Simulation summary

- zinc blende GaN with Dy on 33.3% of the cation sites, stress-free, one quasi-random Ga32Dy16N48 cell: DFT-PBEsol (remark: not checked against measurements) cell parameter a 4.738 angstrom
- the hcp Ru(0001) / 7 F atoms per nm² / hcp Ru(0001) junction, listed from the bottom up, close-packed rows parallel: r2SCAN + Landauer transport (remark: this method missed its lab check on sharp joins of pure metals; an idealized interface) RA product 0.653 fΩ m², average reflection probability R 52.6 %, G/A (Landauer) 0.8049 ×10¹⁵ S/m²
- low-density amorphous InGaZnO4 (5.53 g/cm³), O atom (bonded to 1 In and 2 Zn; 2.83 Å from the defect) at interstitial H (charge -1; as H on metal; nearest metals Zn at 1.6 Å, Zn at 1.7 Å, In at 2.3 Å, Ga at 3.3 Å and Zn at 3.5 Å): DFT-r2SCAN (remark: such values missed their lab check; a learned potential made the glass; usually not the lowest form at this charge) nuclear quadrupole coupling constant C_Q of ¹⁷O 4.33 MHz, EFG asymmetry parameter η 0.82
- Rh3In2S2 (R-3m), r2SCAN structure: PBEsol + Boltzmann transport with a constant mean free path (remark: the same calculation in r2SCAN missed its lab check) normal Hall coefficient at 295 K (low field along a, negative for n-type conduction) 4.20 ×10⁻¹⁰ m³/C, ordinary Hall resistivity per unit field ρH/B at 295 K for weak B along c (negative for electron-like conduction) 6.42 ×10⁻¹⁰ m³/C, direction-averaged initial slope dρ_H/dB of the ordinary Hall resistivity at 295 K (negative if electron-like) 4.94 ×10⁻¹⁰ m³/C
- the first intermediate in the aqueous cleavage of the Si-O bond of Si(OH)2F-OH by HF with H3O⁺, 3 further explicit waters, etchant at 1 mol/L, its parts already together, associative path; at this point: adduct: ωB97M-V/SMD//B3LYP-D4 WBI(Si–O_leaving) 0.64, IAO-derived charge of the silicon center 1.97 e, IAO atomic charge on the departing O atom -0.85 e
- rutile GeO2 (P42/mnm), substitutional Zn on the Ge site, ground-state configuration in each charge state: DFT-HSE06 (remark: not checked against measurements) (−1/−2) CTL above the VBM 1.03 eV, pressure dependence of the (-1/-2) level above EV, d(ET − EV)/dP 15 meV/GPa, d(EC − ET)/dp, -1/-2 level 38 meV/GPa
- amorphous In-Zn oxide (In:Zn = 1:5), O atom (bonded to 1 In and 3 Zn; 3.85 Å from the defect) at an O vacancy holding one H (charge +1; as H on metal; the missing O was bonded to 4 Zn; nearest metals Zn at 1.8 Å, Zn at 1.8 Å, Zn at 2.4 Å, Zn at 2.9 Å and Zn at 3.1 Å): HSE06 on r2SCAN geometries (remark: such values missed their lab check; a learned potential made the glass) nuclear quadrupole coupling constant C_Q of ¹⁷O 1.95 MHz
- Cu2O(100) with a bridging OH density of 5.6 nm⁻², as a model of the native oxide on Cu, HfCl4 adsorbed on a full inhibitor layer of (dimethylamino)trimethylsilane (bound by SiMe3(NMe2) + H* → SiC3H9* + C2H7N; 2.8 per nm²), simulation cell cross-section 1.43 nm²: optB88-vdW//r2SCAN+rVV10 (remark: not checked against measurements) E_ads of the molecule (negative = bound) -0.49 eV
- rutile O2Sn, diffusion of interstitial F, path: the lowest for long-range travel along one line, charge +1: DFT-PBEsol (remark: a rival form or path lies close; not checked against measurements) lowest principal component of the activation elastic dipole tensor, transition state minus the orientation average of the ground state (positive if the crystal expands) -5.8 eV, middle eigenvalue of ΔP = P_saddle − ⟨P_ground state⟩, with ⟨ ⟩ the average over orientations (positive for lattice expansion) -0.7 eV, max. principal value of the migration dipole tensor, transition state minus orientational average of the ground state (> 0 for expansion) 7.2 eV
- reaction Mo(HN(CH3)2)(N(CH3)2)3(NH)* → Mo(N(CH3)2)3(NH)* + HN(CH3)2* on Mo/N-terminated β-Mo2N(001): rev-vdW-DF2 (remark: this method missed its lab check; the barrier may be too low, as DFT didn't follow the whole path; a much lower path may exist; the saddle is mainly another motion than the bond's breaking) ETS − EIS, with the adsorbed reactant as initial state 1.85 eV
- gas-phase reaction TeMe(SH) → TeMe + SH: ωB97M-V//PBE0-D3(BJ) (remark: not checked against measurements; spin-orbit coupling is treated only roughly) bond dissociation enthalpy (BDE) at 298 K 215.6 kJ/mol, Gibbs energy change on reaction at 298 K and 1 bar 177 kJ/mol, Gibbs energy change on reaction at 500 K and 1 bar 150 kJ/mol, Gibbs energy change on reaction at 700 K and 1 bar 123 kJ/mol
- aqueous-phase reaction of H3PO4, aided by H3O⁺, with the silicon nitride model compound Si(OH)3-NHSiH3 to break the Si–N bond, 1 M pre-complexed etchant, +3 explicit H2O, associative route: PBE0-D3(BJ)/SMD//B3LYP-D4 (remark: this method missed its lab check; the change with temperature is unreliable; ωB97M-V's Si-N barriers are far below those from measured etch rates) common logarithm of the transition-state theory (TST) rate per bond per second with 1 molar pre-associated etchant at 80 °C 7.0, common logarithm of the transition-state theory (TST) rate per bond per second with 1 molar pre-associated etchant at 160 °C 6.1
- N2OSi2 (Cmc21), interstitial Ti: DFT-r2SCAN QTAIM charge of the Ti atom with the defect in the +3 charge state 1.96 e, QTAIM charge of the Ti atom with the defect in the +2 charge state 1.54 e, QTAIM charge of the Ti atom with the defect in the +1 charge state 1.04 e, QTAIM charge of the Ti atom with the defect in the -1 charge state 1.06 e, QTAIM charge of the Ti atom with the defect in the -3 charge state 1.58 e
- MnP-type PdSi, c > a > b: r2SCAN + Boltzmann transport with electron-phonon scattering (remark: this method missed its lab check) ρph along the a axis at 295 K 12.2 uOhm cm, b-axis phonon-limited resistivity at 295 K 17.1 uOhm cm, phonon-limited electrical resistivity along c at 295 K 16.2 uOhm cm, electron-phonon resistivity ρe-ph at 295 K (inverse of the orientationally averaged conductivity) 14.9 uOhm cm, phonon-limited electron mean free path at 295 K, calculated as ρλ divided by the phonon-limited resistivity 9.32 nm
- rupture of the Si–N bond of Si(NHSiH3)2F-NHSiH3 (a model cluster for silicon nitride) by a water molecule with the aid of ethane-1,2-diamine in aqueous solution, 3 extra explicit H2O, [etchant] = 1 M, associative alternative to the lowest pathway found: r2SCAN-D4/SMD//B3LYP-D4 (remark: this method missed its lab check; ωB97M-V's Si-N barriers are far below those from measured etch rates) effective activation Gibbs energy at 25 °C (maximum rise above the lowest preceding minimum, reactants included) 43.4 kJ/mol
- H loss from COH* to give CO* and H* on the N-terminated (10-11) facet of epsilon-TaN: optB88-vdW//rev-vdW-DF2 (remark: the same calculation in rev-vdW-DF2 missed its lab check) ETS − EIS, with the adsorbed reactant as initial state 0.54 eV
- clean Cu(111) surface, full inhibitor layer of benzoic acid (bound by PhCOOH → C7H5O2* + ½ H2), inhibitor coverage 5.4 nm⁻² (molecules), 1.48 nm² cell: r2SCAN+rVV10 widest pinhole diameter upon removal of the most weakly adsorbed molecule 1.0 angstrom, covered area fraction (van der Waals spheres) 0.99, diameter of the largest gap in the layer 0.3 angstrom, average height of each molecule's highest atom above the surface 7.8 angstrom
- fluorinated monoclinic ZrO2(001) at 7.5 bridging F per square nanometre, following adsorption of 3.7 HF per square nanometre, removal of one surface atom as ZrF4(g), 1.07 nm^2 surface supercell: rev-vdW-DF2//r2SCAN+rVV10 (remark: not checked against measurements; an upper bound) lowest removal energy found among the sites, with any ligands supplied by the surface 4.37 eV
- diamond-cubic Ge, interstitial H, spin state with total moment 0 μB for defect charge +1 and 1 μB for defect charge 0: HISS (remark: one charge is never the lowest (negative U); such values missed their lab check) vertical emission energy for radiative electron capture at charge state +1 0.11 eV, vertical optical ionization energy, electron to the conduction band, initial charge state 0 0.22 eV, vertical emission energy for recombination of a valence band hole with the defect in charge state 0 0.84 eV, E_abs for hole photoemission to the valence band from q = +1 (vertical) 0.95 eV
- Al2Pd5Y (I4/mmm), r²SCAN geometry: PBEsol + Boltzmann transport with a constant mean free path (remark: the same calculation in r2SCAN missed its lab check; the mean Hall coefficient's sign depends on the scattering that is assumed; so anisotropic that a polycrystal's value can lie far from the mean) normal Hall coefficient at 295 K (low field along a, negative for n-type conduction) 0.104 ×10⁻¹⁰ m³/C, ordinary Hall resistivity per unit field ρH/B at 295 K for weak B along c (negative for electron-like conduction) 2.16 ×10⁻¹⁰ m³/C, direction-averaged initial slope dρ_H/dB of the ordinary Hall resistivity at 295 K (negative if electron-like) 0.791 ×10⁻¹⁰ m³/C
- decomposition of surface-bound SiH3OCH(CH3)2 to surface-bound CH3CH(CH3)O and SiH3 on silicon-terminated C54-TiSi2(111): optB88-vdW//rev-vdW-DF2 (remark: the same calculation in rev-vdW-DF2 missed its lab check; a lower path, on which other bonds change too, may exist; the barrier may be too low, as DFT didn't follow the whole path; DFT didn't follow the whole path) ETS − EIS, with the adsorbed reactant as initial state 0.77 eV, apparent activation energy relative to the gas-phase reactant 0.04 eV
- Au (Fm-3m), Au-site As at the (111) ISF: r2SCAN (VASP) (remark: this method missed its lab check) change in fault energy per 1% of sites, estimated for a dilute random solid solution -4.9 mJ/m²
- gaseous Ru(tBu-dad), name: (1,4-di-tert-butyl-1,4-diazabutadiene)ruthenium: ωB97M-V//ωB97X-D3(BJ) (remark: not checked against measurements) VDE (anion) 0.50 eV
- second intermediate in the aqueous cleavage of the Si-Si bond of Si(SiH3)(OH)2-SiH3 (a cluster model of silicon) by NH2O⁻, 3 further explicit waters, etchant at 1 mol/L, associative path; at this point: with the bond broken and a new group on the center: B3LYP-D4/C-PCM Si–Si distance to the leaving group 5.708 angstrom
- wet-etch step in which aqueous H2PO4⁻ breaks the Si-O bond of the SiO2 cluster model SiF3-OSi(OH)3, 3 added explicit waters, c(etchant) = 1 mol/L, along the associative path: ωB97M-V/SMD//B3LYP-D4 (remark: this method missed its lab check; no saddle was found, so a constrained structure stands in for it) ΔG‡(TS1) vs. separated reactants (Si–O formation, 25 °C) 1.3 kJ/mol
- NiSi (Pnma), MnP-type, b < a < c, uniaxial tension along [110], all other stress components relaxed: DFT-r2SCAN (remark: not checked against measurements; the structure may change to another form before the highest stress; not well converged with the k-mesh, so an early peak may not be real) nominal tensile strain at the stress maximum 15 %
- amorphous HfO2 with 6.7 OH per nm², reaction O-H* + Hf(NMe2)4 → O-Hf(NMe2)3* + HNMe2 (Hf(NMe2)4 = tetrakis(dimethylamido)hafnium) at a full inhibitor layer of trimethoxy(phenyl)silane (bound by SiPh(OMe)3 + H* → SiC8H11O2* + CH4O; 2.5 per nm²), 1.19 nm² cell, gas at 10 Pa: transition-state theory on HSE06-D3(BJ)//r2SCAN+rVV10 (remark: not checked against measurements; from a constrained structure, not a true saddle; one patch of a glass that a learned potential made; the final products' energy is unknown; with estimated vibrations) log10 of the site-normalised net rate (s⁻¹) at 150 °C, parallel reactions not considered -52.4, log10 of the site-normalised net rate (s⁻¹) at 250 °C, parallel reactions not considered -43.4, log10 of the site-normalised net rate (s⁻¹) at 350 °C, parallel reactions not considered -37.3
- otherwise H-terminated Si(001)-(2×1), reaction SiH2Cl2(g) → SiH2Cl* + Cl* (dissociative adsorption) at neighbouring atoms of two dimers in one row (bare Si and bare Si), periodic surface cell, 2.36 nm²: rev-vdW-DF2//r2SCAN+rVV10 (remark: not checked against measurements) E_ads before reaction (negative = bound) -0.39 eV, reaction energy ΔE, separated reactants → product -2.54 eV
- Al(CH3)-covered Co(0001), cell cross-section 0.85 nm^2: RPBE//rev-vdW-DF2 (remark: not checked against measurements; the surface itself rearranges; at best metastable in rev-vdW-DF2; a forced packing, past saturation) average formation energy per adsorbate at a coverage of 12.9 nm⁻², relative to bulk Al and gas-phase CH4 and H2 1.14 eV
- amorphous SiO2 dried to 1.4 free OH per nm², with strained Si atoms exposed, reaction aniline → NHPh* + H* (by N-H scission, opening one of the surface's Si-O bonds), 1.45 nm² surface unit cell, gas-phase pressure of 10 Pa: transition-state theory on optB88-vdW//r2SCAN+rVV10 (remark: r2SCAN+rVV10 missed its lab check on sticking probabilities; one patch of a glass that a learned potential made; the slab has a lower form) Arrhenius activation energy referenced to the adsorbed state at 250 °C 0.57 eV, log10 of the rate constant from the adsorbed state in s⁻¹ at 250 °C 7.6, log kb (base 10, backward reaction, s⁻¹) at 250 °C 5.1, log10 of the forward rate per site in s⁻¹ at 250 °C, ignoring the reverse reaction 4.4
- ZrF3 + HF abstraction channel of the gas-phase H + ZrF4 reaction: ωB97X-D3(BJ) Zr Hirshfeld charge (first product) 0.85 e, length of the newly formed H–F bond in the second product 0.93 angstrom, Mayer bond order (MBO) of the newly formed H–F bond in the second product 0.97
- rutile TiO2 with 1 Sn for Ti in 8 formula units, (110) film clamped to the lattice of MoO2, space group Cm, the ideal rutile cell's axes a ≤ b, single domain at 0 K and fixed strain: DFT-PBEsol (remark: the same calculation in r2SCAN+rVV10 missed its lab check; the cell is polar, so this may be a frozen ferroelectric's response; undoped rutile TiO2 comes out much too soft) large-signal out-of-plane permittivity over ±1 MV/cm 89.8, change in out-of-plane polarization from 0 to 1 MV/cm 7.86 μC cm⁻², stored energy density U (E = 1 MV/cm, out of plane) 3.74 J/cm³